DFT results

[vdW-DF3-opt2] CaZn3Ge2 (space group C2/m), (100) surface, film thickness 14.4 Å (remark: doubtful: it includes the strain energy of another functional's geometry): surface energy γ = 0.93 J/m^2
[GGA-PBEsol] ordered Mg0.4Cd0.6Se0.6Te0.4 (space group R3m), (11-20) surface, film thickness 4.4 Å: surface energy γ = 0.29 J/m^2
[HSE] Eu2O2S (space group P-3m1), (11-20) surface, film thickness 5.8 Å (remark: doubtful: it includes the strain energy of another functional's geometry): surface energy γ = 1.13 J/m^2
[WC] Mg2ZnSi (space group Amm2), (010) surface, film thickness 5.8 Å (remark: doubtful: it includes the strain energy of another functional's geometry): surface energy γ = 1.10 J/m^2
[GGA-PBEsol] ordered In0.25Ga0.5Al0.25P (space group P3m1), (11-20) surface, film thickness 7.8 Å: surface energy γ = 0.71 J/m^2
[r²SCAN] Ti2FePtSb2 (space group I-42d), (110) surface, film thickness 6.4 Å: surface energy γ = 1.71 J/m^2
[r²SCAN] RhSb (space group Pnma), (001) surface, film thickness 6.3 Å: surface energy γ = 0.99 J/m^2
[SevenNet-l3i5 (machine-learned potential)] Mo8Cr (space group I4/mmm), (100) surface, film thickness 9.3 Å: surface energy γ = 3.50 J/m^2